DFT results

Formula & Functional & DOS near E$_{F}$ (about ±0.2 eV) [states/eV per atom] & Fermi-surface average of v$_{F}$ [10⁵ m/s] \\
\hline
B2 AlNi & LDA (VWN) & 0.407 & 7.482 \\